Calculated properties

Fe3Pt12Cu (space group P4/mmm) by r²SCAN -> unsigned on-site spin magnetic moment (Fe, w/ SOC) 3.56 Bohr magnetons, net spin moment with SOC 13.88 μB per formula unit
Pd4Pt (space group R-3m) by r²SCAN -> logarithmic derivative of the magnetic moment with respect to volume 1.51, bulk modulus 199 GPa